Calculated properties

Calculations on the gas-phase ion-pair formation e⁻ + ScCl2(OSiMe3) → ScCl2⁺ + OSiMe3⁻ + e⁻ with B2GP-PLYP-D3(BJ)//ωB97X-D3(BJ) (remark: not checked against measurements) yield a thermochemical threshold at 0 K of 10.16 eV.
Calculations on the Rh(C$_{2}$H$_{4}$)$_{2}$(acetylacetonato) complex on Rh(211) pre-dosed with 5.6 Al per nm² (1.78 nm² cell, acac: acetylacetonate) with optB88-vdW//rev-vdW-DF2 (remark: the same calculation in rev-vdW-DF2 missed its lab check on clean surfaces; it may split as it lands) yield an adsorption energy ΔE$_{ads}$ (exothermic negative) of -2.90 eV.
Calculations on the (Ca$_\text{Al}$–Ti$_\text{Al}$) defect complex in wurtzite aluminum nitride (P6$_{3}$mc) (ground-state configuration in each charge state) with r²SCAN (remark: not checked against measurements) yield a V$_{rel}$ (q = -1, E$_{F}$ = VBM) of 17.3 Å^3, a defect relaxation volume in charge state -1 at E$_{F}$ = E$_{CBM}$ of 10.6 Å^3, a gradient of formation energy against tensile biaxial strain, (001) plane, charge -1, p-type limit (E$_{F}$ at VBM) of -540 meV/%, a lowest slope of formation energy vs. tensile strain among defect orientations, uniaxial stress along [100], charge -1, Fermi level at the valence band maximum of -193 meV/% and an upper limit over orientations of the formation energy vs. tensile strain slope, uniaxial stress along [100], charge -1, Fermi energy at the valence band edge of -191 meV/%.
With BEEF-vdW + harmonic transition-state theory on rescaled rev-vdW-DF2 geometries and vibrations, we obtain for C out-diffusion at the Ni-terminated (100) face of δ-Ni$_{2}$Si (b < a < c, 1.9×10¹⁴ C atoms/cm², outward from the best site 2.15 to 4.3 Å down to the best site in the top 2.15 Å) (remark: not checked against measurements; the saddle leads to a state with a displaced host atom) a base-10 logarithm of the rate constant in s⁻¹ at 200 °C of 6.3, a base-10 logarithm of the rate constant in s⁻¹ at 300 °C of 7.5 and a base-10 logarithm of the rate constant in s⁻¹ at 400 °C of 8.4.